Calculated properties

We ran r2SCAN meta-GGA on tetragonal Ti₅InSb₂ (space group I4/mcm) and found that its ε2^inter(0.5 eV) is 52, its ε2^inter(0.75 eV) is 48, its ε2^inter(1 eV) is 34, its ε2^inter(1.25 eV) is 29, its ε2^inter(1.5 eV) is 22 and its ε2^inter(2 eV) is 15.

When monoclinic LiSrGaN₂ (space group C2/m) is calculated with r2SCAN meta-GGA, the energy separation ΔE to the next valence band is 0.00 eV.

When monoclinic RbKCoO₃ (space group P2₁/m) is calculated with r2SCAN+U, the average Bader volume per Rb atom is 23.0 Å³, the average Bader volume per K atom is 18.4 Å³, the average Bader volume per Co atom is 8.1 Å³ and the average Bader volume per O atom is 15.0 Å³.

When rhombohedral Cs₃RbK₄Cl₈ (space group R3̄m) is calculated with HSE06 hybrid DFT, the bandgap calculated with spin–orbit coupling (SOC) is 6.28 eV.

When hexagonal La₂Pt₇Al₁₂ (space group P6̄) is calculated with r2SCAN meta-GGA, the ε2^inter(3 eV) is 15 and the ε2^inter(5 eV) is 7.9.

We ran r2SCAN meta-GGA on tetragonal LaAg₂Al₄Si (space group P4/nmm) and found that its unsigned quadrupole coupling constant (QCC) of Al is 4.61 MHz, its frequency of the uppermost Al NQR line is 1.25 MHz, its main component Vzz of the EFG tensor at Si is -1.34 ×10²¹ V/m² and its Si quadrupolar asymmetry parameter ηQ is 0.00.

When tetragonal CsCdAs (space group P4/nmm) is calculated with r2SCAN+rVV10, the electron mass m* in the basal (ab) plane is 0.18 m₀ and the conduction-band effective mass along c is 1.3 m₀.

When cubic Fr₂LiYbCl₆ (space group Fm3̄m) is calculated with r2SCAN+rVV10, the formation enthalpy is -2.40 eV atom⁻¹.

We ran r2SCAN+U on trigonal CoCrTeO₆ (space group P3̄1c) and found that its plasma energy ħω_p is 1.08 eV, its rms band velocity at the Fermi level is 1.30 ×10⁵ m/s, its ρλ is 64.3 ×10⁻¹⁶ Ω m², its minimum plasma frequency is 0.75 eV, its plasma frequency along the direction where it is highest is 1.21 eV and its ρ0λ along the best axis is 59.1 ×10⁻¹⁶ Ω m².

When tetragonal AcTaS₄ (space group I4₁/amd) is calculated with r2SCAN+rVV10, the volume per atom is 29.8 A^3/atom.

We ran r2SCAN meta-GGA on SrIn6Sn2 (space group P-3m1) and found that its volume per atom is 27.7 A^3/atom.

When Au5ZnSn (space group P4/mmm) is calculated with r2SCAN meta-GGA, the worst-axis ρ0λ is 11.3 ×10⁻¹⁶ Ω m².

We ran r2SCAN meta-GGA on orthorhombic CaCu₃Al₂ (space group Cmcm) and found that its perceptual lightness L* is 82, its redness (a*) is 1, its CIELAB b* (+ yellow, − blue) is 6 and its chroma in the CIE L*a*b* colour space is 6.

When Cu (space group Im-3m) is calculated with r2SCAN meta-GGA, the ⟨q_Bader⟩(Cu) is 0.00 e.

When CuRuO4 (space group Pnc2) is calculated with r2SCAN+U, the NN Ru–O separation is 1.84 angstrom and the NN Cu–O separation is 1.98 angstrom.

When Mg2Co (space group Fddd) is calculated with r2SCAN meta-GGA, the ⟨q_Bader⟩(Mg) is 1.39 e and the ⟨q_Bader⟩(Co) is -2.78 e.